Simulation summary

KBSe4 [C2/c] was studied in r2SCAN+rVV10, where its NN B–Se separation equals 2.03 Å and its NN K–Se separation equals 3.30 Å.